Simulation summary

Calculations on Ba3Fe2TiO9 (space group P-3m1, trigonal) with r²SCAN+U yield a rigidity modulus of 74.1 GPa, a Young modulus of 189 GPa, a transverse contraction ratio of 0.27, a calculated density of 6.07 g/cc, an incompressibility K of 138 GPa and a universal elastic anisotropy (A_U) of 0.24.
Calculations on BiPt2O6 (space group P-31m, trigonal) with r2SCAN yield a rigidity modulus of 63.9 GPa, a Young modulus of 167 GPa, a transverse contraction ratio of 0.31, a calculated density of 10.1 g/cc, an incompressibility K of 134 GPa and a universal elastic anisotropy (A_U) of 0.80.
Calculations on Cu3Mn2F12·12H2O (space group P-1, triclinic) with r²SCAN+U yield a rigidity modulus of 16.1 GPa, a Young modulus of 42.1 GPa, a transverse contraction ratio of 0.31, a calculated density of 2.73 g/cc, an incompressibility K of 34.8 GPa and a universal elastic anisotropy (A_U) of 0.62.
With r²SCAN+rVV10, we obtain for chalcopyrite In0.5Al0.5As a rigidity modulus of 36.1 GPa, a Young modulus of 92.2 GPa, a transverse contraction ratio of 0.28, a calculated density of 4.81 g/cc, an incompressibility K of 68.7 GPa and a universal elastic anisotropy (A_U) of 0.59.
Calculations on ordered SrTe0.5S0.5 (space group P4/mmm, tetragonal) with r²SCAN+rVV10 yield a rigidity modulus of 28.0 GPa, a Young modulus of 69.0 GPa, a transverse contraction ratio of 0.23, a calculated density of 4.29 g/cc, an incompressibility K of 42.9 GPa and a universal elastic anisotropy (A_U) of 0.79.
Calculations on Ti2TaC2 (space group C2/c, monoclinic) with r2SCAN yield a rigidity modulus of 136 GPa, a Young modulus of 333 GPa, a transverse contraction ratio of 0.22, a calculated density of 8.02 g/cc, an incompressibility K of 200 GPa and a universal elastic anisotropy (A_U) of 0.42.
With r2SCAN, we obtain for ordered Ba0.25Sr0.75O (space group Pm-3m, cubic) a rigidity modulus of 51.7 GPa, a Young modulus of 130 GPa, a transverse contraction ratio of 0.25, a calculated density of 5.26 g/cc, an incompressibility K of 87.7 GPa and a universal elastic anisotropy (A_U) of 0.04.
With r2SCAN, we obtain for MgAu4Al (space group C2/m) a rigidity modulus of 31.0 GPa, a Young modulus of 85.9 GPa, a transverse contraction ratio of 0.39, a calculated density of 13.7 g/cc, an incompressibility K of 124 GPa and a universal elastic anisotropy (A_U) of 2.9.
Calculations on Sc2MgAu4In (space group R-3m, rhombohedral) with r2SCAN yield a rigidity modulus of 33.4 GPa, a Young modulus of 90.9 GPa, a transverse contraction ratio of 0.36, a calculated density of 11.2 g/cc, an incompressibility K of 110 GPa and a universal elastic anisotropy (A_U) of 1.7.
With r²SCAN+U+rVV10, we obtain for MnGe3Br8 (space group R-3m, rhombohedral) a rigidity modulus of 10.2 GPa, a Young modulus of 26.2 GPa, a transverse contraction ratio of 0.28, a calculated density of 4.39 g/cc, an incompressibility K of 18.5 GPa and a universal elastic anisotropy (A_U) of 1.4.
Experimentally, MgSiO3 (Pbcn) has a shear modulus of 63 GPa (protoenstatite, 298 K, isotropic average), a density of 3.1 g/cm³ (protoenstatite, 293 K) and a bulk modulus of 112 GPa (protoenstatite, 298 K, adiabatic). Experimentally, MgSiO3 (enstatite, Pbca) has a Poisson's ratio of 0.22. Experimentally, MgSiO3 (phase not stated) has a Young's modulus of 90 GPa (ceramic). Calculations on magnesium metasilicate (space group Pbcn, orthorhombic) with r2SCAN yield a rigidity modulus of 69.5 GPa, a Young modulus of 174 GPa, a transverse contraction ratio of 0.25, a calculated density of 3.10 g/cc, an incompressibility K of 115 GPa and a universal elastic anisotropy (A_U) of 0.30.
Calculations on NiRuSi2 (space group P2_1, monoclinic) with r2SCAN yield a rigidity modulus of 106 GPa, a Young modulus of 276 GPa, a transverse contraction ratio of 0.30, a calculated density of 7.47 g/cc, an incompressibility K of 230 GPa and a universal elastic anisotropy (A_U) of 0.16.
With r2SCAN, we obtain for Mg5TiPt6 (space group Immm, orthorhombic) a rigidity modulus of 67.1 GPa, a Young modulus of 174 GPa, a transverse contraction ratio of 0.30, a calculated density of 12 g/cc, an incompressibility K of 146 GPa and a universal elastic anisotropy (A_U) of 0.59.
Calculations on CsBiO2 (space group C2/c, monoclinic) with r2SCAN yield a rigidity modulus of 12.1 GPa, a Young modulus of 31.0 GPa, a transverse contraction ratio of 0.28, a calculated density of 6.32 g/cc, an incompressibility K of 19.1 GPa and a universal elastic anisotropy (A_U) of 3.2.
Calculations on KHg2(SO3)Cl3 (space group Cmc21) with r²SCAN+rVV10 yield a rigidity modulus of 8.0 GPa, a Young modulus of 21.0 GPa, a transverse contraction ratio of 0.32, a calculated density of 4.93 g/cc, an incompressibility K of 18.8 GPa and a universal elastic anisotropy (A_U) of 1.1.
With r2SCAN, we obtain for Ca3Ni6Ge2 (space group Im-3m, cubic) a rigidity modulus of 54.0 GPa, a Young modulus of 136 GPa, a transverse contraction ratio of 0.26, a calculated density of 5.90 g/cc, an incompressibility K of 95.2 GPa and a universal elastic anisotropy (A_U) of 0.29.
Measurements on Al2W3O12 (Pbcn) find a density of 5080 kg/m³. With r2SCAN, we obtain for Al2W3O12 (space group Pbcn) a rigidity modulus of 42.5 GPa, a Young modulus of 101 GPa, a transverse contraction ratio of 0.19, a calculated density of 5.06 g/cc, an incompressibility K of 52.3 GPa and a universal elastic anisotropy (A_U) of 0.38.
Calculations on Na2PdSe2 (space group Cmc2_1, orthorhombic) with r2SCAN yield a rigidity modulus of 14.7 GPa, a Young modulus of 38.7 GPa, a transverse contraction ratio of 0.32, a calculated density of 4.58 g/cc, an incompressibility K of 34.7 GPa and a universal elastic anisotropy (A_U) of 1.4.
As measured, LiBO2 (P21/c) has a density of 2.18 g/cm³. Calculations on tetragonal lithium metaborate with r2SCAN yield a rigidity modulus of 121 GPa, a Young modulus of 294 GPa, a transverse contraction ratio of 0.22, a calculated density of 2.90 g/cc, an incompressibility K of 172 GPa and a universal elastic anisotropy (A_U) of 1.0.
With r2SCAN, we obtain for V2CrCo3 (space group Cmmm, orthorhombic) a rigidity modulus of 91.0 GPa, a Young modulus of 237 GPa, a transverse contraction ratio of 0.30, a calculated density of 7.66 g/cc, an incompressibility K of 199 GPa and a universal elastic anisotropy (A_U) of 1.0.
Calculations on Ba3Ag2Au (space group Cmmm, orthorhombic) with r2SCAN yield a rigidity modulus of 12.4 GPa, a Young modulus of 32.6 GPa, a transverse contraction ratio of 0.31, a calculated density of 6.88 g/cc, an incompressibility K of 28.6 GPa and a universal elastic anisotropy (A_U) of 0.00.
With r2SCAN, we obtain for NaNbO2F2 (space group P21/c) a rigidity modulus of 19.2 GPa, a Young modulus of 51.0 GPa, a transverse contraction ratio of 0.32, a calculated density of 3.88 g/cc, an incompressibility K of 45.3 GPa and a universal elastic anisotropy (A_U) of 4.2.
With r2SCAN, we obtain for Sr2Cu4ZnSi3 (space group P-4m2, tetragonal) a rigidity modulus of 46.4 GPa, a Young modulus of 118 GPa, a transverse contraction ratio of 0.27, a calculated density of 5.51 g/cc, an incompressibility K of 85.6 GPa and a universal elastic anisotropy (A_U) of 0.55.
Calculations on SrBiRuO6 (space group P-31c, trigonal) with r2SCAN yield a rigidity modulus of 40.7 GPa, a Young modulus of 106 GPa, a transverse contraction ratio of 0.31, a calculated density of 6.10 g/cc, an incompressibility K of 81.4 GPa and a universal elastic anisotropy (A_U) of 0.97.
With r²SCAN+rVV10, we obtain for C11H6ClMnO4S (space group P-1) a rigidity modulus of 5.8 GPa, a Young modulus of 14.9 GPa, a transverse contraction ratio of 0.28, a calculated density of 1.82 g/cc, an incompressibility K of 10.0 GPa and a universal elastic anisotropy (A_U) of 2.1.
Calculations on Sr2LaSb2 (space group P-3m1, trigonal) with r²SCAN+rVV10 yield a rigidity modulus of 17.0 GPa, a Young modulus of 44.4 GPa, a transverse contraction ratio of 0.30, a calculated density of 4.96 g/cc, an incompressibility K of 36.9 GPa and a universal elastic anisotropy (A_U) of 2.1.
With r2SCAN, we obtain for HfTaFe4 (space group F-43m, cubic) a rigidity modulus of 104 GPa, a Young modulus of 260 GPa, a transverse contraction ratio of 0.26, a calculated density of 11.6 g/cc, an incompressibility K of 178 GPa and a universal elastic anisotropy (A_U) of 0.08.
With r²SCAN+U, we obtain for Ba2Fe3O8 (space group P-1, triclinic) a rigidity modulus of 37.7 GPa, a Young modulus of 99.3 GPa, a transverse contraction ratio of 0.32, a calculated density of 5.18 g/cc, an incompressibility K of 87.2 GPa and a universal elastic anisotropy (A_U) of 1.5.
Calculations on Sr8PtSi2O14 (space group C2) with r2SCAN yield a rigidity modulus of 40.9 GPa, a Young modulus of 107 GPa, a transverse contraction ratio of 0.31, a calculated density of 5.35 g/cc, an incompressibility K of 91.0 GPa and a universal elastic anisotropy (A_U) of 0.65.
Calculations on Ca2Rh4ZnSb3 (space group P-4m2, tetragonal) with r2SCAN yield a rigidity modulus of 29.8 GPa, a Young modulus of 82.2 GPa, a transverse contraction ratio of 0.38, a calculated density of 7.58 g/cc, an incompressibility K of 110 GPa and a universal elastic anisotropy (A_U) of 0.32.
With r2SCAN, we obtain for Pt6ZnAl (space group P4/mmm, tetragonal) a rigidity modulus of 88.2 GPa, a Young modulus of 236 GPa, a transverse contraction ratio of 0.34, a calculated density of 17.8 g/cc, an incompressibility K of 242 GPa and a universal elastic anisotropy (A_U) of 0.46.
Calculations on MgTi2CrIr2Al2 (space group P-4m2, tetragonal) with r2SCAN yield a rigidity modulus of 98.2 GPa, a Young modulus of 248 GPa, a transverse contraction ratio of 0.26, a calculated density of 8.72 g/cc, an incompressibility K of 176 GPa and a universal elastic anisotropy (A_U) of 0.78.